Within MACE-MPA-0+D3(BJ) (machine-learned potential), Hf$_{2}$ZrSSe$_{5}$ (Cm) (+2% (001) biaxial strain) is found to have an E$_{strained}$ − E$_{unstrained}$ of 7.454 meV per atom and a mean in-plane stress σ$_{∥}$ (positive = tensile) of 2.420 GPa.

Within GGA-PBEsol, Ag$_{2}$PbBr$_{4}$ (C2/m) (+0.75% (010) biaxial strain) is found to have an E$_{strained}$ − E$_{unstrained}$ of 0.205 meV per atom and a mean in-plane stress σ$_{∥}$ (positive = tensile) of 0.129 GPa.

K$_{2}$CaCl$_{4}$ (C2/m) (+2% (010) biaxial strain) was studied in MACE-MPA-0 (machine-learned potential), where its E$_{strained}$ − E$_{unstrained}$ equals 2.064 meV per atom and its mean in-plane stress σ$_{∥}$ (positive = tensile) equals 0.507 GPa.

Within PET-MAD-S 1.6 (machine-learned potential), wurtzite magnesium selenide (-1.2% (10-10) biaxial strain) is found to have an E$_{strained}$ − E$_{unstrained}$ of 1.640 meV per atom and a mean in-plane stress σ$_{∥}$ (positive = tensile) of -0.832 GPa.

Cs$_{2}$GeCl$_{5}$I (I4mm) (-0.75% (110) biaxial strain) was studied in r²SCAN, where its E$_{strained}$ − E$_{unstrained}$ equals 0.224 meV per atom and its mean in-plane stress σ$_{∥}$ (positive = tensile) equals -0.146 GPa.

Within r²SCAN, magnesium metasilicate post-perovskite (+1% uniaxial strain parallel to [010]) is found to have an E$_{strained}$ − E$_{unstrained}$ of 0.913 meV per atom and an axial stress under uniaxial loading (tensile positive) of 4.125 GPa.

Within r²SCAN, delafossite copper aluminum dioxide (R-3m) (+1% uniaxial strain parallel to [0001]) is found to have an E$_{strained}$ − E$_{unstrained}$ of 1.644 meV per atom and an axial stress under uniaxial loading (tensile positive) of 5.540 GPa.

Hg$_{3}$SeTe$_{2}$ (I-4m2) (-2.25% [100] uniaxial strain, lateral dimensions fixed) was studied in r²SCAN, where its E$_{strained}$ − E$_{unstrained}$ equals 3.523 meV per atom and its axial stress under uniaxial loading (tensile positive) equals -1.535 GPa.

CoAsO$_{4}$ (C2/m) (-2.4% (100) biaxial strain) was studied in r2SCAN+D3(BJ), where its E$_{strained}$ − E$_{unstrained}$ equals 21.20 meV per atom and its mean in-plane stress σ$_{∥}$ (positive = tensile) equals -14.22 GPa.

Within HSE, ordered Sn$_{0.3}$Si$_{0.7}$ (I-4m2) (+1.5% uniaxial strain parallel to [110]) is found to have an E$_{strained}$ − E$_{unstrained}$ of 1.612 meV per atom and an axial stress under uniaxial loading (tensile positive) of 1.475 GPa.

Li$_{2}$O (dilithium oxide) (Fm-3m) (+0.5% uniaxial strain parallel to [001]) was studied in rigid-ion Morse (force field), where its E$_{strained}$ − E$_{unstrained}$ equals 0.070 meV per atom and its axial stress under uniaxial loading (tensile positive) equals 0.549 GPa.

4H-stannic sulfide (+3.6% [0001]/[1-100] shear strain) was studied in LDA, where its E$_{strained}$ − E$_{unstrained}$ equals 1.153 meV per atom and its stress in shear equals 0.447 GPa.

Within r2SCAN+rVV10, K2 O4 Rb1 Re1 (I-4) ((001) in-plane biaxial strain of -0.8%) is found to have an E$_{strained}$ − E$_{unstrained}$ of 0.645 meV per atom and a mean in-plane stress σ$_{∥}$ (positive = tensile) of -0.643 GPa.

Within MACE-MPA-0 (machine-learned potential), ordered PbSe$_{0.25}$Te$_{0.75}$ (P4/mmm) (+1.5% (110) biaxial strain) is found to have an E$_{strained}$ − E$_{unstrained}$ of 4.542 meV per atom and a mean in-plane stress σ$_{∥}$ (positive = tensile) of 1.368 GPa.

GaB$_{2}$N$_{2}$P (I-4m2) (+2.4% (001) biaxial strain) was studied in GGA-PBEsol, where its E$_{strained}$ − E$_{unstrained}$ equals 12.77 meV per atom and its mean in-plane stress σ$_{∥}$ (positive = tensile) equals 8.807 GPa.

In$_{4}$GaP$_{2}$Sb$_{3}$ (R3m) (+2.4% (0001) biaxial strain) was studied in r²SCAN, where its E$_{strained}$ − E$_{unstrained}$ equals 11.41 meV per atom and its mean in-plane stress σ$_{∥}$ (positive = tensile) equals 2.442 GPa.

Within LDA, Al3BN4 (P-43m) (+1% biaxial strain in the (110) plane, other dimensions held) is found to have an E$_{strained}$ − E$_{unstrained}$ of 3.309 meV per atom and a mean in-plane stress σ$_{∥}$ (positive = tensile) of 5.762 GPa.

MgYScHfO6 (R3) (-2.4% biaxial strain in the (0001) plane) was studied in GGA-PBEsol, where its E$_{strained}$ − E$_{unstrained}$ equals 15.19 meV per atom and its mean in-plane stress σ$_{∥}$ (positive = tensile) equals -8.577 GPa.

hexagonal diamond Si (P63/mmc) (+1% uniaxial strain along [0001], other dimensions held) was studied in GFN1-xTB (tight binding), where its E$_{strained}$ − E$_{unstrained}$ equals 1.151 meV per atom and its axial stress under uniaxial loading (tensile positive) equals 1.651 GPa.

Within GGA-PBEsol, GeSi$_{2}$C$_{3}$ (Cm) (-1% (001) biaxial strain) is found to have an E$_{strained}$ − E$_{unstrained}$ of 3.364 meV per atom and a mean in-plane stress σ$_{∥}$ (positive = tensile) of -4.633 GPa.

ordered Cd$_{0.5}$Hg$_{0.5}$S (P3m1) (-1.2% (0001) biaxial strain) was studied in PET-OMat-S (machine-learned potential), where its E$_{strained}$ − E$_{unstrained}$ equals 2.088 meV per atom and its mean in-plane stress σ$_{∥}$ (positive = tensile) equals -1.054 GPa.

Within r2SCAN+D3(BJ), W$_{3}$MoS$_{4}$O$_{4}$ (Pm) (-1% uniaxial strain parallel to [100]) is found to have an E$_{strained}$ − E$_{unstrained}$ of 1.542 meV per atom and an axial stress under uniaxial loading (tensile positive) of -3.374 GPa.

NiCoO$_{2}$ (R-3m) (+3.6% (0001) biaxial strain) was studied in rigid-ion Morse (force field), where its E$_{strained}$ − E$_{unstrained}$ equals 14.55 meV per atom and its mean in-plane stress σ$_{∥}$ (positive = tensile) equals 4.505 GPa.

fcc Ir (Fm-3m) (-2.25% uniaxial strain along [111], other dimensions held) was studied in GFN1-xTB (tight binding), where its E$_{strained}$ − E$_{unstrained}$ equals 8.579 meV per atom and its axial stress under uniaxial loading (tensile positive) equals -8.882 GPa.